With r2SCAN, we obtain for a Zn atom (bonded to 4 O; 3.90 Å from the defect) at interstitial H (charge -1; as a hydroxyl; nearest metals Zn at 2.4 Å, Ga at 2.6 Å, In at 2.7 Å, In at 2.8 Å and Ga at 3.0 Å) in amorphous multicomponent oxide with In, Ga and Zn cations in a mole ratio of 2:3:1 (remark: such values missed their lab check; a learned potential made the glass; it may ionize in a larger cell; metals trap two of the electrons, and in HSE06 such forms are almost never as stable as charge +1; the sign means little, as η is near 1) a ⁶⁷Zn quadrupolar coupling constant C_Q of 15.3 MHz and an electric-field-gradient (EFG) asymmetry η of 0.98.